AlHCl surface species on a NiAl(100) slab with aluminum termination by rev-vdW-DF2 -> nearest-neighbour distance from adsorbate Al to surface Al 2.67 Å, shortest interfacial H–Al bond, adsorbate H to surface Al 1.70 Å, r(Al–Cl) within the adsorbate 2.13 Å, r(Al–H) within the adsorbate 1.79 Å